Calculated properties

formula  symmetry  case  method  remark  result
GaN  -  defect pair of a substitutional B impurity at the Ga site and a Ga self-interstitial, charge +1, Cs symmetry, local vibrational mode: the 2nd highest of 2, in a phonon gap  RPBE at r²SCAN's lattice  its lab check passed, but had no case like this  harmonic wavenumber 483 cm-1
HfO₂  Pca2₁, #29  defect pair of a substitutional Sc impurity at the Hf site and interstitial H, charge 0, C1 symmetry, local vibrational mode: the 2nd highest of 3, a bend or wag of H across its bond to O  r2SCAN  -  share of the mode's kinetic energy (on the defect's H) 0.89; share of the mode's kinetic energy (on an O 0.97 Å from the defect's H) 0.04
additional S atom in a-Ta₂N  -  mean over supercells, 50 % occupancy of the lowest-energy site vs. ideal triplet S₂ gas  PBEsol on rescaled r²SCAN geometries  not checked against measurements; a most stable site has a host atom moved to another place, and a lower one may have been missed; a learned potential made the glass  log10 of the gas pressure in bar (25 °C) -92.8; log10 of the gas pressure in bar (100 °C) -72.1; log10 of the gas pressure in bar (400 °C) -35.6
the reaction Si3H8* → SiH3SiHSiH3* + H* on Si-terminated Mo3Si(110) precovered with 7.4 Br per nm²  -  1.35 nm² cell  harmonic transition-state theory on rev-vdW-DF2  this method missed its lab check on clean surfaces' barriers; it may split as it lands; the saddle has no imaginary mode on a rigid slab  log10 of the forward rate constant in s⁻¹ (200 °C) -0.1; log10 of the forward rate constant in s⁻¹ (300 °C) 1.6; log10 of the forward rate constant in s⁻¹ (400 °C) 2.8
cleavage of CH₃O* into CH₃* + O* on a D0₂₃ ZrAl₃(110) slab terminated by Al  -  -  rev-vdW-DF2  -  C-O distance in the transition state (breaking bond) 2.11 Å; magnitude of the transition state's imaginary frequency (rigid slab) 428 cm-1; net Bader charge on the adsorbate in the transition state -1.41 e; zero-point correction to the forward barrier -0.14 eV
amorphous 1:4:1 indium-gallium-zinc oxide  -  O atom (bonded to 3 Ga at 1.85 to 2.09 Å) (the higher in coupling of 2 such), quenched, defect-free, sample ID 8  r²SCAN with semicore states  such values missed their lab check; a learned potential made the glass  quadrupole coupling C_Q of ¹⁷O 4.38 MHz
alpha-Al2O3  R-3c  Hf on Al's site next to interstitial O, charge -1, C1 symmetry, local vibrational mode: the 2nd highest of 3, mostly of atoms other than the defect's O  r2SCAN  its lab check passed, but had no case like this  harmonic wavenumber 946 cm-1; harmonic wavenumber (80-site cell, one k-point) 954 cm-1; harmonic wavenumber (¹⁸O in place of ¹⁶O at the defect's O) 944 cm-1
Al vacancy near the pseudomorphic Al₀.₂₅Ga₀.₇₅N/GaN(0001) interface  -  6.1 Å into the Al0.25Ga0.75N from interface 2, the N face, (000-1), of GaN against Al0.25Ga0.75N, at a site bonded to 4 N, Fermi level at the VBM of GaN, against fcc Al  r2SCAN  one site in one model; the defect moves or rebonds away from this site; not checked against measurements  formation energy (charge +4) 9.63 eV; formation energy (charge +3) 9.10 eV; formation energy (charge +2) 9.40 eV
thermal ALD of CoSi2 on Co/Si-terminated CoSi2(110) from Co(CO)3(NO), then SiH3CH3  -  doses: 10 Pa for 2 s then 100 Pa for 10 s, with 5 s purges  a mean-field microkinetic model on optB88-vdW//rev-vdW-DF2 (worse than guessing on published processes)  this model missed its lab check; the model has no sink for the precursor's carbon, so any that stays limits growth; saturation is unsure, as dense layers rebuild the surface; no growth of CoSi2, with solid Si3N4 favoured; that may be false, as this functional puts deposition too far uphill  net Co growth per cycle (100 °C) 0.00 atoms/nm²; net Si growth per cycle (100 °C) 0.00 atoms/nm²
S in place of one Si atom in the top plane of the Si-terminated ZrSi2(021) surface  -  axes c < a < b  rev-vdW-DF2  -  height of S above the clean surface's top atoms -0.14 Å; displacement of S from the lattice site 0.14 Å; distance from S to the nearest Si 2.34 Å; distance from S to the nearest Zr 2.75 Å; Bader charge of S -1.17 e; largest displacement of a host atom 0.18 Å
clean Rh(111)  -  ordered monolayer of the phosphonic acid C12H27O3P (R-PO(OH)2 → RPO3* + H2, R = dodecyl), surface density 4.02 molecules per nm², 1 in each cell  r²SCAN+rVV10 on rev-vdW-DF2 geometries  this kind of calculation missed its lab check; such changes were mostly too negative  change in work function on coating -0.93 eV
the aqueous conversion of [Sc(C2HO4)(H2O)5]²⁺ (distorted pentagonal bipyramidal, singlet, ligand bound by 2 carboxyl O, protonated at carboxyl O) to [Sc(C2HO4)(H2O)7]²⁺ (dodecahedral, singlet, ligand bound by 1 carboxyl O, protonated at carboxyl O)  -  balanced by liquid water; ligand, in any protonation state: oxalate  r²SCAN-D4/SMD//B3LYP-D4 with no outer waters  not checked against measurements  standard Gibbs energy change at 25 °C 30.2 kJ/mol